Simulation summary

Within r2SCAN+rVV10, a Cl atom (in Cl4W; bonded to W, and to Rh of the surface; one of 3 alike) of the adsorbed product of the step WCl5 → WCl4* + Cl* on pristine Rh(111) (adsorbed at an areal density of 1.01/nm²) (remark: the product may have lower forms) is found to have an internuclear distance of the chlorine-tungsten bond of 2.39 Å, an adsorbate–substrate bond distance d(Cl–Rh) of 2.41 Å and a height above the topmost non-hydrogen atom of the adsorbate-free surface of 2.5 Å.